optB88-vdW//rev-vdW-DF2 run on step in which adsorbed CCHCHCHCC and adsorbed O react to give adsorbed CCCHCHCC and adsorbed OH on Rh(100) (remark: not checked against measurements) finished: reaction energy E_rxn, non-interacting separate adsorbates = -0.10 eV
optB88-vdW//rev-vdW-DF2 run on HCOOH* → HCO* + OH* on CH2CHCH2-precovered Mo(110) (2.7 CH2CHCH2/nm²), 1.12 nm² cell (remark: not checked against measurements) finished: reaction energy E_rxn, non-interacting separate adsorbates = -1.45 eV
RPBE//rev-vdW-DF2 run on reaction Al(CH3CH(CH2)CH3)(acac)* → Al(acac)* + CH3CH(CH2)CH3* on Al/Cu-terminated θ-CuAl2(101), acac: acetylacetonate (remark: this method puts whole depositions too far uphill) finished: reaction energy E_rxn, non-interacting separate adsorbates = 0.53 eV